Compound & Space group & Case & Method & Result \\
\hline
zircon-type hafnium silicate & - & nearest-neighbor Si$_{Hf}$–V$_{Hf}$ pair & r²SCAN & binding energy (positive if they attract) (Si_Hf(0) + v_Hf(0) → Si_Hf–v_Hf(0)) 2.29 eV; binding energy (positive if they attract) (Si_Hf(0) + v_Hf(-1) → Si_Hf–v_Hf(-1)) 2.66 eV; binding energy (positive if they attract) (Si_Hf(0) + v_Hf(-2) → Si_Hf–v_Hf(-2)) 2.77 eV \\
Y3Ni2In3 & P-62m & (10-10) surface, ending in YIn over In & r²SCAN & work function 3.7 eV \\